Within DFT-r2SCAN, tetragonal BaCdO4V (I4mm) (remark: doubtful: it includes the strain energy of another functional's geometry) is found to have an E_form of -2.3 eV per atom.

monoclinic tantalum(V) oxide (Cm) (+2.25% shear deformation between [001] and [010]) was studied in MACE-MPA-0 (machine-learned potential), where its energy relative to the unstrained structure equals 1.029 meV per atom and its τ equals 1.115 GPa.

rhombohedral CrF6Zn (R-3) was studied in DFT-PBE, where its total magnetic moment per atom equals 0.2 μB per atom.

Within DFT-PBE, monoclinic BrClH4NiO2 (Cm) (remark: doubtful) is found to have an effective mass of electrons of 1.69 m0.